DFT results

* BaCuSb [P6_3/mmc, no. 194]: r²SCAN lattice parameter along the a axis 4.601 Å, unit-cell parameter c 9.576 Å, density ρ 6.104 g/cc, avg. NN distance rNN 2.963 Å, average distance between Cu and its 3 nearest neighbours 2.656 Å [experiment: a = 4.614, c = 9.412 Å (BeZrSi type)]
* Nb2Ti2MoWCo2 [P4mm, no. 99], (1,1) superlattice: PET-OMat-S (machine-learned potential) GH 52.87 GPa, VRH-averaged elastic modulus E 144.5 GPa, elastic stiffness constant C11 263.2 GPa, elastic stiffness constant C12 161.9 GPa, elastic stiffness constant C13 118.9 GPa, elastic stiffness constant C33 299.0 GPa
* HfZrNi2Si2Ge2 [Pmm2, no. 25], (1,1) superlattice: r²SCAN+rVV10 calculated band gap Eg 0.0 eV
* Cs2PdBiSb [Amm2], 1 + 1 superlattice: r²SCAN enthalpy of formation -0.6 eV per atom